Simulation summary

We ran r2SCAN+U+rVV10 on trigonal NaTlMn₂I₈ in P-3 and found that its Vzz(Na) is -0.32 ×10²¹ V/m², its electric field gradient asymmetry η at the sodium nucleus is 0.00, its unsigned quadrupole coupling constant (QCC) of Na is 0.795 MHz, its highest nuclear quadrupole resonance frequency of sodium is 0.398 MHz, its Vzz(Tl) is 1.56 ×10²¹ V/m² and its electric field gradient asymmetry η at the thallium nucleus is 0.00.

When orthorhombic Ra₂Nb₂O₇ in Cmc2₁ is calculated with DFT (r2SCAN), the average volume per atom is 16.0 Å^3/atom.

We ran r2SCAN+rVV10 on C14H12O2Se in C2/c and found that its 2p orbital population per C atom (occupied states) is 2.9, its centroid of the occupied C 2p PDOS (E_VBM = 0) is -4.46 eV, its 1s orbital population per H atom (occupied states) is 0.7, its centroid of the occupied H 1s PDOS (E_VBM = 0) is -5.47 eV, its 2p orbital population per O atom (occupied states) is 4.7 and its centroid of the occupied O 2p PDOS (E_VBM = 0) is -2.52 eV.

We ran DFT (r2SCAN) on tetragonal Sr₂InGe₂ in P4/mbm and found that its incompressibility is 43 GPa.

We ran r2SCAN+rVV10 on orthorhombic La₃MgN in Pmmm and found that its plasma frequency ωp is 3.64 eV, its rms band velocity at the Fermi level is 3.82 ×10⁵ m/s, its resistivity–mean free path product (ρλ) is 15.1 ×10⁻¹⁶ Ω m², its ωp,min is 3.25 eV, its largest principal value of ωp is 4.28 eV and its ρ0λ along the best axis is 11.6 ×10⁻¹⁶ Ω m².

We ran r2SCAN+rVV10 on BaHfSb2 in R-3m and found that its ε1 at 633 nm is 2.5 and its imaginary part of the dielectric function at 633 nm is 11.

When orthorhombic Tl₅SbO₅ in Cmc2₁ is calculated with DFT (r2SCAN), the 5p orbital population per Sb atom (occupied states) is 1.1, the centroid of the occupied Sb 5p PDOS (E_VBM = 0) is -4.66 eV, the 2p orbital population per O atom (occupied states) is 5.0 and the centroid of the occupied O 2p PDOS (E_VBM = 0) is -2.61 eV.

We ran r2SCAN+rVV10 on orthorhombic Ba₃TaAs₄ in Pnma and found that its average QTAIM charge of Ba is 1.33 e, its average QTAIM charge of Ta is 1.29 e and its average QTAIM charge of As is -1.32 e.